crystal & symmetry & case & functional & enthalpy of solution of Ru substituting for Mo [eV] & enthalpy of solution of Ru substituting for Mo at the solubility limit [eV] & volume change per Ru atom substituting for Mo [Å^3] \\
\hline
Mo & Im-3m & dilute Ru solute & DFT-r2SCAN & 0.65 & 0.72 & -1.9 \\